Calculated properties

Compound  System  Theory  Remark  Polarization P from ionic displacements and formal charges [μC/cm²]
perovskite BaTiO$_3$ with 2 Ti replaced by Zr in a supercell of 8 formula units  Cm (No. 8), single SQS cell at zero stress, a ≤ b ≤ c in the pseudocubic setting  DFT-LDA  not checked against measurements; the cell is polar, so this may be a frozen ferroelectric's response; includes local shifts around the defects  19.8